With BEEF-vdW on rescaled rev-vdW-DF2 geometries, we obtain for a single Ti-for-Ta substitution 0.8 Å under the terminating Si plane of TaSi2(10-12) (remark: the same calculation in rev-vdW-DF2 missed its lab check on pure metals) a ΔE_sub (Ti from Ti(s), Ta to Ta(s)) of -0.33 eV and a seg. energy (ref. like site at depth 4.2 Å, negative favors this site) of -0.16 eV.
With r²SCAN, we obtain for polar orthorhombic (Pca21) HfO2 with Ca on 3.12% of the cation sites and compensating vacancies on 1.56% of the O sites ((001) film at +1% biaxial strain, one quasi-random Hf31CaO63 cell, uniform polarization reversal with the polar and spacer layers swapping roles) (remark: not checked against measurements) a transition-state energy for polarization switching, relative to the initial polar state of 23.2 meV per formula unit, an energy of the switched state referenced to the as-built state, dopants staying on the same sites of 13.2 meV per formula unit and a spontaneous polarisation along c, taken as half the switched charge of 44.7 μC/cm2.
With r²SCAN+rVV10, we obtain for antipolar orthorhombic (Pbca) Hf0.5Zr0.5O2 doped with 12.5 cat.% Gd, charge-compensated by oxygen vacancies on 3.12% of the O sites (no applied stress, one SQS realization with cell contents Hf14Zr14Gd4O62) (remark: not checked against measurements) a minimum pseudocubic lattice parameter of 5.071 Å, a pseudocubic lattice parameter bpc, with apc ≤ bpc ≤ cpc of 5.135 Å and a longest pseudocubic lattice constant of 5.268 Å.
Calculations on polar orthorhombic (Pca21) ZrO2 with Sc on 6.25% of the cation sites and Nb on 6.25% of the cation sites (stress-free, one quasi-random Zr28Sc2Nb2O64 cell, lowest unconstrained path found for polarization reversal in 32 formula units) with LDA (remark: not checked against measurements; its saddle is one of uniform reversal) yield a transition-state energy for polarization switching, relative to the initial polar state of 37.0 meV per formula unit.